{"formula": "one Rh atom replacing one Si atom 0.4 Å under the Si-terminated (10-12) face of NbSi2", "xc": "rev-vdW-DF2", "remark": "this method missed its lab check on pure metals", "substitution energy (Rh taken from solid Rh, Si returned to solid Si) [eV]": 0.84, "segregation energy (from the like site 4.1 Å deep, negative if this site is favored) [eV]": -0.53}
{"formula": "Sb substituting for one Ni atom at a depth of 3.3 Å in Ni/Si-terminated NiSi(010)", "case": "cell edges b₀ < a₀ < c₀", "xc": "r²SCAN+rVV10 on rescaled rev-vdW-DF2 geometries", "remark": "the same calculation in rev-vdW-DF2 missed its lab check on pure metals; metastable, as a structure with a displaced host atom lies over 1 eV lower", "substitution energy (Sb taken from gaseous SbH3 minus 3/2 H2, Ni returned to ferromagnetic solid Ni) [eV]": 3.26, "segregation energy (from the like site 5.0 Å deep, negative if this site is favored) [eV]": -0.19}
{"formula": "substitutional Ir on the Ti site 1.3 Å below the Si-terminated C49-TiSi2(021) surface", "case": "setting with a < c < b", "xc": "rev-vdW-DF2", "remark": "this method missed its lab check on pure metals; the real surface would probably be partly covered by its own adatoms", "substitution energy (Ir taken from solid Ir, Ti returned to solid Ti) [eV]": 1.30, "segregation energy (from the like site 4.5 Å deep, negative if this site is favored) [eV]": -0.92}
{"formula": "Sc in place of one Ni atom 1.4 Å below the Al-terminated NiAl(100) surface", "xc": "RPBE on rescaled rev-vdW-DF2 geometries", "remark": "the same calculation in rev-vdW-DF2 missed its lab check on pure metals; the clean slab may be magnetic; metastable, as a structure with a displaced host atom lies lower", "substitution energy (Sc taken from solid Sc, Ni returned to ferromagnetic solid Ni) [eV]": 1.29}
{"formula": "H in place of one Ni atom in the top plane of the Ni-terminated δ-Ni2Si(100) surface", "case": "axes b < a < c, H sits at the side of the vacancy, whose formation is included", "xc": "rev-vdW-DF2", "remark": "this method missed its lab check on pure metals; the clean slab may be magnetic", "substitution energy (H taken from gaseous ½ H2, Ni returned to ferromagnetic solid Ni) [eV]": 0.26}
{"formula": "Sb_Si in TiSi(210) (top surface layer, Si/Ti-terminated)", "case": "setting with a > c > b", "xc": "rev-vdW-DF2", "remark": "this method missed its lab check on pure metals", "substitution energy (Sb taken from gaseous SbH3 minus 3/2 H2, Si returned to solid Si) [eV]": -1.90, "segregation energy (from the like site 5.0 Å deep, negative if this site is favored) [eV]": -2.27}
{"formula": "one Pd atom replacing one Si atom 1.5 Å under the Si-terminated (111) face of CoSi2", "case": "optimized geometry has Pd off its nominal site", "xc": "rev-vdW-DF2", "remark": "this method missed its lab check on pure metals; the thin clean slab is slightly more stable with its upper planes slid", "substitution energy (Pd taken from solid Pd, Si returned to solid Si) [eV]": 0.62, "segregation energy (from the like site 6.1 Å deep, negative if this site is favored) [eV]": -0.15}
{"formula": "one Rh atom replacing one Al atom 5.4 Å under the Al-terminated (110) face of Al3Ti", "xc": "r²SCAN+rVV10 on rescaled rev-vdW-DF2 geometries", "remark": "the same calculation in rev-vdW-DF2 missed its lab check on pure metals", "substitution energy (Rh taken from solid Rh, Al returned to solid Al) [eV]": -0.25}
{"formula": "H substituting for one Mo atom 0.7 Å beneath the stepped Mo(321) surface", "case": "H at the vacancy edge, cost of creating the vacancy included", "xc": "rev-vdW-DF2", "remark": "this method missed its lab check on pure metals; metastable, as the impurity lies lower away from the site", "substitution energy (H taken from gaseous ½ H2, Mo returned to solid Mo) [eV]": 0.82, "segregation energy (from the like site 4.0 Å deep, negative if this site is favored) [eV]": -1.70}
{"formula": "substitutional Ir at a site 4.6 Å below the Ta(110) surface", "xc": "rev-vdW-DF2", "remark": "this method missed its lab check on pure metals", "substitution energy (Ir taken from solid Ir, Ta returned to solid Ta) [eV]": -1.91}
{"formula": "S in place of one Ti atom 1.1 Å below the Si/Ti-terminated Ti5Si3(0001) surface", "case": "S relaxes off the site", "xc": "r²SCAN+rVV10 on rescaled rev-vdW-DF2 geometries", "remark": "the same calculation in rev-vdW-DF2 missed its lab check on pure metals; the slab may have a lower magnetic state; metastable, as the impurity lies over 1 eV lower away from the site", "substitution energy (S taken from gaseous H2S minus H2, Ti returned to solid Ti) [eV]": 2.74, "segregation energy (from the like site 3.8 Å deep, negative if this site is favored) [eV]": -0.01}
{"formula": "single Pd_Si substitution 0.6 Å below the Si-terminated (10-11) surface of hexagonal MoSi2", "xc": "r²SCAN+rVV10 on rescaled rev-vdW-DF2 geometries", "remark": "the same calculation in rev-vdW-DF2 missed its lab check on pure metals", "substitution energy (Pd taken from solid Pd, Si returned to solid Si) [eV]": 0.44, "segregation energy (from the like site 4.5 Å deep, negative if this site is favored) [eV]": -1.09}
{"formula": "Ru-site In in amorphous Ru46W28N26", "case": "averaged over the different sites", "xc": "r²SCAN", "remark": "not checked against measurements; a learned potential made the glass; the glass settled further at some sites; only 2 sites gave a value", "substitution energy (against bulk In and bulk Ru) [eV]": 0.37}
{"formula": "Ir_Si in TaSi2(10-12) (Si-terminated, top-plane site)", "case": "optimized geometry has Ir off its nominal site", "xc": "r²SCAN+rVV10 on rescaled rev-vdW-DF2 geometries", "remark": "the same calculation in rev-vdW-DF2 missed its lab check on pure metals", "substitution energy (Ir taken from solid Ir, Si returned to solid Si) [eV]": 1.51, "segregation energy (from the like site 4.2 Å deep, negative if this site is favored) [eV]": 0.17}
{"formula": "Pd substituting for one Al atom at a depth of 2.2 Å in Al/Rh-terminated RhAl(110)", "xc": "RPBE on rescaled rev-vdW-DF2 geometries", "remark": "the same calculation in rev-vdW-DF2 missed its lab check on pure metals", "substitution energy (Pd taken from solid Pd, Al returned to solid Al) [eV]": 2.52, "segregation energy (from the like site 4.3 Å deep, negative if this site is favored) [eV]": 0.11}
{"formula": "Nb_Si in Mo3Si(110) (Si-terminated, top-plane site)", "xc": "BEEF-vdW on rescaled rev-vdW-DF2 geometries", "remark": "the same calculation in rev-vdW-DF2 missed its lab check on pure metals", "substitution energy (Nb taken from solid Nb, Si returned to solid Si) [eV]": 2.14, "segregation energy (from the like site 3.2 Å deep, negative if this site is favored) [eV]": 0.19}